Formula	Space group	Theory	Remark	Mixing energy relative to Cd2Hg2ZnS5 and Cd2Hg2ZnSe5 in the Cm structure [meV atom⁻¹]
Cd2Hg2ZnSe3S2	Cm	hybrid DFT (HSE06)	-	3.655
Cd2Hg2ZnSe2S3	Cm	PBEsol+D3	doubtful: it includes the strain energy of another functional's geometry	-1.196